DFT-HSE06 gives a nearest-neighbor Ge$_{Y}$–O$_{i}$ pair in cubic Y$_{2}$O$_{3}$ in Ia-3, No. 206 (net charge +2, electron spin 1/2, host Y site with 6 bonds to O averaging 2.28 Å, symmetry close to C1) a total net spin on germanium atoms of 0.00 electrons, a total net spin on oxygen atoms of 1.03 electrons and a total net spin on yttrium atoms of -0.02 electrons.
DD-PBE0 on HSE06 geometries gives a nearest-neighbor Ge$_{Si}$–K$_{i}$ pair in alpha-quartz SiO$_{2}$ (spin-1/2 center with charge 0 and roughly C1 symmetry) (remark: this charge is never the stable one) a total net spin on germanium atoms of 0.52 electrons, a total net spin on potassium atoms of 0.00 electrons, a total net spin on oxygen atoms of 0.47 electrons and a total net spin on silicon atoms of 0.01 electrons.
PBEsol on HSE06 geometries predicts that Ge on Zr's site next to Ti on Zr's site in monoclinic ZrO2 in P21/c (charge +1, spin 1/2, about C1 symmetry) (remark: a lower, rearranged state exists) has a total net spin on germanium atoms of 0.00 electrons, a total net spin on oxygen atoms of 1.03 electrons, a total net spin on titanium atoms of -0.03 electrons and a total net spin on zirconium atoms of -0.01 electrons.
DFT-HSE06 gives Rh on Ge's site in rutile GeO2 in P42/mnm (charge 0, spin 1/2, about D2h symmetry) a total net spin on germanium atoms of -0.01 electrons, a total net spin on oxygen atoms of 0.32 electrons and a total net spin on rhodium atoms of 0.69 electrons.
PBEsol on HSE06 geometries predicts that a Mo$_{Ge}$ center in Ge (at the experimental lattice, charge 0, S = 1, approximate Td symmetry) has a total net spin on germanium atoms of 0.32 electrons and a total net spin on molybdenum atoms of 1.68 electrons.
PBEsol on HSE06 geometries gives interstitial W in zinc-blende SiGe in F-43m (an ordered alloy, charge +1, spin 1/2, about C3v symmetry) (remark: sensitive to the k-mesh) a total net spin on germanium atoms of 0.49 electrons, a total net spin on silicon atoms of 0.38 electrons and a total net spin on tungsten atoms of 0.13 electrons.